We ran LAK on r2SCAN geometries on heavily oxygen-doped BAs (F-43m, 1.1×10²¹ dopant atoms/cm³ on 3.12% of the arsenic sites) (ordered neutral dopants, lattice constants fixed at pristine r2SCAN values, dopant site symmetry mm2, SOC neglected) (remark: not checked against measurements; another form is close in energy, and other methods may prefer it) and found that its calculated lowest majority-spin in-gap impurity band centre, E − E_VBM is 0.31 eV, its calculated EIB,bottom − EV for the lowest majority-spin impurity band in the gap is 0.16 eV, its calculated majority-spin lowest impurity band in the gap, top above the valence band maximum is 0.43 eV, its filling fraction of the lowest in-gap impurity band in the majority spin channel is 100 %, its share on O of the lowest majority-spin impurity band in the gap is 6 % and its O-neighbor fraction of the lowest majority-spin IB in the gap is 46 %.
We ran TASK on r2SCAN geometries on MgZnO2, Pmc2₁ phase, with 12.5% of Zn replaced by Nb (2.6 × 10^21 cm^-3) (ordered alloy, charge-neutral dopants repeated periodically, cell at the pristine-host r2SCAN lattice, dopant site symmetry m (Cs), spin-orbit omitted) (remark: not checked against measurements; the host is distorted throughout the cell; another form is close in energy, and other methods may prefer it) and found that its calculated lowest majority-spin in-gap impurity band centre, E − E_VBM is 2.96 eV, its calculated EIB,bottom − EV for the lowest majority-spin impurity band in the gap is 2.54 eV, its calculated majority-spin lowest impurity band in the gap, top above the valence band maximum is 3.13 eV, its filling fraction of the lowest in-gap impurity band in the majority spin channel is 100 %, its share on Nb of the lowest majority-spin impurity band in the gap is 5 % and its Nb-neighbor fraction of the lowest majority-spin IB in the gap is 2 %.
When HfS2 (P-3m1) with 4.17% of the Hf sites occupied by Nb (6.2×10²⁰ cm⁻³) (bulk layered crystal, periodic array of neutral dopants, at the undoped r2SCAN+rVV10 lattice, site symmetry 2/m, no spin-orbit coupling) is calculated with TASK on r2SCAN+rVV10 geometries (remark: not checked against measurements; another form is close in energy, and other methods may prefer it), the calculated lowest majority-spin in-gap impurity band centre, E − E_VBM is 1.00 eV, the calculated EIB,bottom − EV for the lowest majority-spin impurity band in the gap is 0.95 eV, the calculated majority-spin lowest impurity band in the gap, top above the valence band maximum is 1.03 eV, the filling fraction of the lowest in-gap impurity band in the majority spin channel is 100 %, the share on Nb of the lowest majority-spin impurity band in the gap is 62 % and the Nb-neighbor fraction of the lowest majority-spin IB in the gap is 17 %.
When heavily selenium-doped AlN (P63mc, 6.25% of the nitrogen replaced, 3.0×10²¹ dopant atoms/cm³) (non-SOC calculation, ordered array of neutral impurities, host at its undoped r2SCAN lattice constants) is calculated with HSE06 on r2SCAN geometries (remark: not checked against measurements; the structure may be peculiar to so small a cell), the calculated lowest majority-spin in-gap impurity band centre, E − E_VBM is 0.22 eV, the calculated EIB,bottom − EV for the lowest majority-spin impurity band in the gap is -0.25 eV, the calculated majority-spin lowest impurity band in the gap, top above the valence band maximum is 0.57 eV, the filling fraction of the lowest in-gap impurity band in the majority spin channel is 100 %, the share on Se of the lowest majority-spin impurity band in the gap is 37 % and the Se-neighbor fraction of the lowest majority-spin IB in the gap is 10 %.